- zinc-blende gallium arsenide (F-43m, no. 216), As-site vacancy, net spin 0 μB at charge +1 and 1 μB at charge 0: HISS + one-dimensional multiphonon theory with HSE06 coupling (remark: one charge is never the lowest (negative U); from an extrapolated curve; such values missed their lab check badly, and real capture can be far faster) σn(T = 300 K) for direct multiphonon capture of an electron at a defect of charge +1 1.2e-14 cm², hole capture cross section by direct multiphonon emission at 300 K for the defect in charge state 0 1.3e-23 cm²
- 4H-silicon carbide, Fe interstitial, net spin 2 μB at charge +2 and 3 μB at charge +1, in a metastable form at charge +2: DD-r2SCAN (remark: a lower electronic state was found; such values missed their lab check) vertical photoluminescence energy for electron capture at charge +2 2.71 eV, vertical optical transition energy for hole ionization at q = +2 0.79 eV
- O vacancy in the interface region of SiO2 on Si(001), model 2, 0.8 Å into the Si from interface 1: TASK (remark: one site in one model; shallow levels aren't counted) single stable charge state over the full range of EF in the Si gap 0.00 e
- β-Si3N4 (P63/m), Al on Si's site next to O on N's site, charge 0, on the N site with 3 Si at 1.73 Å, atom: N with 2 Si at 1.69 to 1.70 Å and 1 Al at 1.81 Å, 1.8 Å from the defect: DFT-r2SCAN N Bader charge q (ground state) -2.32 e, change in N Bader charge relative to the perfect crystal -0.01 e
- C6* chain scission to CCCC* and C2* on Ir(111), chain-C6: a chain of bare carbon atoms: optB88-vdW//rev-vdW-DF2 (remark: not checked against measurements) ΔE_rxn (species adsorbed separately) 0.98 eV
- methylated amorphous SiO2 (a model of SiOCH), with 2.8 Si-CH3 and 1.4 OH per nm², reaction BuPO3H2 → O2P(OH)Bu* + H* (by O-H scission, opening one of the surface's Si-O bonds; BuPO3H2 = butylphosphonic acid), 1.45 nm² cell: ωB97M-V//r2SCAN+rVV10 (remark: r2SCAN+rVV10 missed its lab check on barriers; a lower path may exist; one patch of a glass that a learned potential made; the slab may have a lower form) activation energy Ea referenced to the adsorbed state 1.61 eV, apparent barrier (transition state vs. separated reactants) 0.32 eV
- gaseous SiCl3(NMe2)⁺, doublet, cation of: trichloro(dimethylamino)silane: ωB97X-D3(BJ) zero-point energy EZP 2.386 eV
- amorphous InZnO_x (In/Zn = 1/3), Zn atom (bonded to 4 O at 1.95 to 2.05 Å) (the lower in coupling of 2 such), defect-free, quenched sample 4: HSE06 on r2SCAN geometries (remark: such values missed their lab check; a learned potential made the glass) QCC C_Q for Zn-67 12.2 MHz
- Ir(111)/Pca2_1-Hf0.5Zr0.5O2(111)/Ir(111) junction in short circuit, 8 cation planes thick, ordered alloy, fcc Ir strained to fit the film, abrupt single-domain model, polarization counted from cubic fluorite, planes counted from the interface that the polarization points away from: r2SCAN+rVV10 (remark: not checked against measurements) average cation Bader charge in cation layer 1 2.60 e, average cation Bader charge in cation layer 2 2.67 e, average cation Bader charge in cation layer 3 2.67 e, average cation Bader charge in cation layer 4 2.67 e, average cation Bader charge in cation layer 5 2.67 e, average cation Bader charge in cation layer 6 2.67 e
- Er-substituted AlN in the zinc blende structure, with an Er cation site fraction of 4.17%, stress-free, one quasi-random Al46Er2N48 cell: DFT-PBEsol (remark: not checked against measurements) cell length a 4.410 angstrom
- wurtzite AlN (0001) film sandwiched between short-circuited NbO2-terminated SrNbO3(001) electrodes, 8 cation planes thick, cubic perovskite SrNbO3 strained to fit the film, abrupt single-domain model: TASK on r2SCAN+rVV10 geometries (remark: the same calculation in HSE06 missed its lab check; the electrode is strained by up to 5.7%; an electrode reconstructed) n-type Schottky barrier with polarisation pointing away from the interface 3.15 eV, electron injection barrier at the electrode to which the polarization points 2.68 eV, p-type Schottky barrier with polarisation pointing away from the interface 2.84 eV, p-type SBH (polarization into the interface) 3.32 eV
- amorphous Al2O3 with 7.2 F per nm², surface Al atom (bonded to F and 4 O, and to N of the adsorbate; 1.6 Å below the adsorbate-free surface's top heavy atom) beside intact adsorbed trisilylamine, coverage 0.90 per nm²: r2SCAN ΔSCF on r2SCAN+rVV10 geometries (remark: its lab check passed, but had no case like this; one small patch, and a learned potential made the glass; the surface is metastable, as it has a lower form) Al 2p3/2 chemical shift referenced to the substrate's own Al 2p3/2 line 0.58 eV, Al 2p3/2 initial-state shift vs. the substrate line 0.62 eV, Al 2p3/2 core-level shift from the substrate line (final-state part only) -0.04 eV
- uncovered (0001) face of ruthenium, N atom (in C4H12N2Si; bonded to 2 C and Si) of reacted SiH2(NMe2)2 (split into C4H13N2Si (on Ru) and H (on Ru)), coverage 0.99 per nm²: RPBE ΔSCF on r2SCAN+rVV10 geometries (remark: its lab check passed, but had no case like this; other products may be lower) EB(N 1s) (EF = 0, calibrated to one experimental line) 398.20 eV
- monolayer NbOBr2 in the NbOI2 structure, relaxed from a polar start: r2SCAN+rVV10 (remark: not checked against measurements) calculated electronic band gap 1.10 eV
- PH3* → PH2* + H* on the Si-terminated CoSi2(111) surface: harmonic transition-state theory on optB88-vdW//rev-vdW-DF2 (remark: the same calculation in rev-vdW-DF2 missed its lab check on barriers) log10 of the forward rate coefficient in s⁻¹ at 200 °C 4.1, log10 of the forward rate coefficient in s⁻¹ at 300 °C 5.6, log10 of the forward rate coefficient in s⁻¹ at 400 °C 6.8, base-10 logarithm of the per-site reverse rate constant in s⁻¹ at 300 °C and unit coverages 4.1, log10 γ at 300 °C, γ = reaction probability per gas-surface collision -1.5
- intermetallic LuAuAl (P-62m, no. 189), r2SCAN structure: PBEsol + Boltzmann transport with a constant mean free path (remark: the same calculation in r2SCAN missed its lab check; so anisotropic that a polycrystal's value can lie far from the mean) ordinary low-field Hall coefficient RH for B ∥ a at 295 K (negative for electrons) 1.71 ×10⁻¹⁰ m³/C, weak-field ordinary Hall constant at 295 K for a c-axis field (positive if hole-like) 10.3 ×10⁻¹⁰ m³/C, directionally averaged low-field Hall coefficient R0 at T = 295 K 4.58 ×10⁻¹⁰ m³/C